Simulation summary

We ran r²SCAN+rVV10 with HSE06 band edges on a Co atom occupying an In lattice site (CoIn) in Al4 In1 Sb5 (space group Imm2, orthorhombic) (in the growth that favours it most) and found that its formation energy in the 0 charge state with the Fermi level at the valence band maximum is 2.20 eV, its formation energy in the -1 charge state with the Fermi level at the valence band maximum is 2.23 eV, its formation energy in the -2 charge state with the Fermi level at the valence band maximum is 3.58 eV and its formation energy in the -3 charge state with the Fermi level at the valence band maximum is 5.89 eV.
When a Se vacancy defect (VSe) in Na1 Se2 Sm1 (space group R3̄m, rhombohedral) is calculated with r²SCAN+rVV10 with HSE06 band edges (remark: further charges may be stable), the number of unpaired electrons per defect of charge +2 is 0.00, the number of unpaired electrons per defect of charge +1 is 1 and the number of unpaired electrons per defect of charge 0 is 0.00.
We ran DD-RSH-CAM on a Zr atom occupying a La lattice site (ZrLa) in As3 La1 Zn3 (space group Pnma, orthorhombic) (remark: further charges may be stable) and found that its (+1/0) donor level above the valence band is 0.32 eV and its (+1/0) donor level below the conduction band is 0.00 eV.
When the (101̄1) face of Ag6 F12 Si1 (space group R3̄, rhombohedral) (outermost layer F, subsurface Ag, F and Ag) is calculated with DFT (r2SCAN), the surface energy is 0.34 J m-2.
We ran DFT (r2SCAN) on a neutral S vacancy defect (VS) in S1 Zn1 (space group P6₃mc, hexagonal) (site 2b at 1/3 2/3 0.11, S-rich) and found that its ΔE_f is 4.00 eV.
We ran r²SCAN+rVV10 on YVS4 (space group P-1) and found that its E_above_hull is 102 meV/atom, its energy of cohesion is 5.05 eV atom⁻¹ and its calculated density is 3.04 g/cm3.
We ran r²SCAN+rVV10 on Ag1 P2 S6 Sc1 (space group P3̄1c, trigonal) and found that its exfoliation energy per unit area is 16.0 meV/Å², its exfoliation energy is 53 meV/atom, its monolayer ionization potential is 6.40 eV and its electron affinity of the monolayer is 4.14 eV.
Measurements on P (black phosphorus, Cmce) find a work function of 4.03 eV (bulk, before Cs2CO3 deposition, in situ UPS). When the (011̄5) face of A7 P (outermost layer P, subsurface P) is calculated with r²SCAN+rVV10, the electron work function is 4.68 eV.
When an As atom occupying a S lattice site (AsS) in Bi3 In4 S10 (space group P1̄, triclinic) (site 2i at 0.37 0.52 0.9) is calculated with hybrid DFT (HSE06), the (+3/−1) transition level above the valence band is 0.53 eV and the (+3/−1) transition level below the conduction band is 1.05 eV.
We ran DFT (r2SCAN) on the (100) face of Ba1 Ca1 Cu1 O3 (space group C2/m, monoclinic) (outermost layer BaCaO₂, subsurface Cu₂O₂) and found that its surface energy is 0.61 J m-2.
We ran hybrid DFT (HSE06) on Br8 Ge1 Sn3 (space group R3̄m, rhombohedral) and found that its calculated monolayer band gap is 2.90 eV.
We ran hybrid DFT (HSE06) on an Al atom occupying a Ga lattice site adjacent to a Li atom occupying a Zn lattice site (AlGa–LiZn) in Ga1 In1 O4 Zn1 (space group P2/m, monoclinic) (an ordered alloy) and found that its E_bind for Fermi energy at the valence band edge (isolated defects minus complex) is -0.04 eV, its E_bind for Fermi energy at mid-gap (isolated defects minus complex) is 0.03 eV, its E_bind for Fermi energy at the conduction band edge (isolated defects minus complex) is 0.03 eV and its E_bind for neutral pair from neutral constituents (isolated defects minus complex) is -0.08 eV.
When Cd and Se on each other's sites in zinc-blende CdSe (space group F-43m) (charge: 0) is calculated with r²SCAN+rVV10, the ΔE for site exchange of a nearby atom pair is 4.92 eV.
We ran r²SCAN with HSE06 band edges on Mn on In's site in In6MoO12 (space group R-3) (remark: further charges may be stable) and found that its ZPL position for hole capture by a center of charge 0 is 2.15 eV, its reorganization energy for hole capture by the q = 0 defect is 1.11 eV, its average vibrational quantum for hole capture by a center of charge 0 is 50 meV, its Huang–Rhys factor S (lower bound, hole capture, q = 0) is 22.3, its classical barrier ΔE_b for non-radiative hole capture in the 0 charge state is 0.25 eV and its PL peak position for radiative hole capture by the 0 charge state is 1.04 eV.
When a randomly substituted solid solution of Ca₀.₅₀₈Ba₀.₄₉₂O (space group Fm3̄m, cubic) is calculated with DFT (r2SCAN), the average Ba–O bond length is 2.70 angstrom and the average Ca–O bond length is 2.51 angstrom.
We ran hybrid DFT (HSE06) on the (101) face of La2 Mg1 O4 (space group I4/mmm, tetragonal) (outermost layer MgO, subsurface O, from the bulk band edges) and found that its ionization energy is 5.91 eV.
We ran r²SCAN with HSE06 band edges on a Zn antisite on the Ga site (ZnGa) in Ga2 Se4 Zn1 (space group P4̄2m, tetragonal) (remark: further charges may be stable) and found that its (0/−1) acceptor level above the valence band is 0.53 eV and its (0/−1) acceptor level below the conduction band is 1.64 eV.
We ran r²SCAN+rVV10 on CaTeO3 (space group Pca21) and found that its exfoliation energy per unit area is 22.6 meV/Å², its exfoliation energy is 59 meV/atom and its monolayer ionization potential is 5.97 eV.
When NaSn(HPO4)F (space group Pnma) is calculated with r²SCAN+rVV10, the exfoliation energy per unit area is 35.7 meV/Å², the exfoliation energy is 49 meV/atom and the monolayer ionization potential is 5.46 eV.
We ran hybrid DFT (HSE06) on a Ge atom occupying a Si lattice site adjacent to a Ti atom occupying a Si lattice site (GeSi–TiSi) in β-Si₃N₄ (remark: Ge_Si–Ti_Si(-3) has rearranged away from the named sites; some electrons of Ge_Si–Ti_Si(-3) may be the host's own) and found that its E_bind for Ge_Si′′ + Ti_Si′ -> (Ge_Si-Ti_Si)′′′ (isolated defects minus complex) is -0.59 eV.
We ran DFT (r2SCAN) on the (001) face of Cu1 Si2 Zr1 (space group P4/nmm, tetragonal) (outermost layer 2 Cu, subsurface Si) and found that its electron work function is 4.59 eV.
When the (100) surface of GdCuAs2 (space group P4/nmm) (ending in GdCuAs2 over GdCuAs2) is calculated with DFT (r2SCAN), the electron work function is 3.93 eV.
When the (110) face of Mo1 O6 Y2 (space group C2/c, monoclinic) (outermost layer half a layer of O, subsurface O, O, Mo, 2 O, Y, half a layer of O and Y, from the bulk band edges) is calculated with hybrid DFT (HSE06), the ionization energy is 8.83 eV.
When the (112̄0) face of Cu3 Se1 Te3 V1 (space group R3m, rhombohedral) (outermost layer half a layer of Cu₂Te₂, subsurface CuVTeSe, from the bulk band edges) is calculated with DFT (r2SCAN), the ionization energy is 4.41 eV.